DFT results

HSE06 ΔSCF on r2SCAN geometries predicts that a Ga atom (neighbours O at 1.88, 1.89, 1.93, 1.93 and 2.06 Å; nearest metal Zn at 2.96 Å; 2.49 Å from the defect) at interstitial H (charge +1; as a hydroxyl; nearest metals Ga at 2.3 Å, In at 2.5 Å, Ga at 2.5 Å, Zn at 2.6 Å and Ga at 2.7 Å) in amorphous InGaZnO$_{4}$ quenched at 270 K/ps (remark: not checked against measurements; a learned potential made the glass; without the cell's charged background, about 0.2 eV higher per unit of positive charge) has a Ga 2p chemical shift in binding energy, referenced to the average of all Ga sites in the defect-free film of 0.04 eV.